DFT results

crystal & space group & experimental value & method & remark & result \\
\hline
CaMnZnP$_{2}$ & P3m1, No. 156 & - & HSE & - & calculated least direct gap 1.52 eV \\
Te$_{2}$SeO$_{9}$ & P-3c1, No. 165 & - & HSE & - & calculated least direct gap 2.79 eV \\
Y$_{6}$ZnGe$_{2}$S$_{14}$ & P3, No. 143 & - & HSE & - & calculated least direct gap 3.13 eV; density 4.11 g/cm³; energy above competing phases 26 meV/atom \\
Li22Cu4O13 & C2/m & - & HSE & - & calculated least direct gap 3.29 eV \\
Sc2SbTe5 & P2/m & - & r2SCAN+rVV10 & - & calculated least direct gap 0.16 eV \\
SrPdSc2O6 & P21/c & - & r²SCAN & - & calculated least direct gap 1.91 eV \\
CsLi$_{3}$TiS$_{4}$ & R3m, No. 160 & - & HSEsol & - & calculated least direct gap 4.19 eV; density 2.33 g/cm³ \\
K$_{3}$TlSc$_{2}$S$_{6}$ & P-3m1, No. 164 & - & HSE & - & calculated least direct gap 2.35 eV; density 3.52 g/cm³ \\
Pb2ScOsO6 & C2/m & - & HSE & - & calculated least direct gap 2.13 eV; density 9.57 g/cm³; energy above competing phases 2 meV/atom \\
SrWBS$_{5}$ & P-1, No. 2 & - & r²SCAN & - & calculated least direct gap 1.01 eV \\
Ni$_{3}$CoO$_{4}$ & I4/mmm, No. 139 & - & HSE & - & calculated least direct gap 3.99 eV; density 6.73 g/cm³; energy above competing phases 13 meV/atom \\
CsNiCoF6 & Imma & - & r2SCAN+U & - & calculated least direct gap 1.13 eV \\
SbCNS$_{3}$F$_{6}$ & P-1, No. 2 & - & HSE & - & calculated least direct gap 2.30 eV \\
ScCrO$_{2}$ & P2/c, No. 13 & - & HSE & - & calculated least direct gap 0.95 eV \\
HoOCl & P4/nmm, No. 129 & - & r2SCAN+rVV10 & 4f levels left out & calculated least direct gap 5.57 eV \\
NaSrSb & P-62m, No. 189 & - & HSE & - & calculated least direct gap 1.58 eV \\
CuZnVO$_{4}$ & I2$_{1}$2$_{1}$2$_{1}$, No. 24 & - & r2SCAN+U+rVV10 & - & calculated least direct gap 1.63 eV \\
LiNbO3-type ZnSnO$_{3}$ & R3c, No. 161 & band gap = 3.4 eV & HSE & - & calculated least direct gap 3.20 eV; calculated band gap with spin-orbit coupling 3.19 eV; density 6.87 g/cm³; energy above competing phases 42 meV/atom \\
SrOs2O6 & R32 & - & HSE & - & calculated least direct gap 2.08 eV \\
Ga$_{2}$HfTaN$_{5}$ & Cm, No. 8 & - & r²SCAN & - & calculated least direct gap 1.43 eV \\
BiIrS3 & Pnma & - & r2SCAN+rVV10 & - & calculated least direct gap 1.34 eV \\
BaMn$_{2}$SbP & I4mm, No. 107 & - & r2SCANh & - & calculated least direct gap 1.02 eV; density 5.28 g/cm³ \\
TlFeTe2 (thallium iron telluride) & Fdd2, orthorhombic & TlFeTe2 (phase not stated): band gap = 0.42 eV (electrical conductivity vs temperature) & HSE & - & calculated least direct gap 1.35 eV; calculated band gap with spin-orbit coupling 1.24 eV \\
Y2WN4 & Fd-3m & - & HSE & - & calculated least direct gap 2.18 eV; calculated band gap with spin-orbit coupling 1.89 eV \\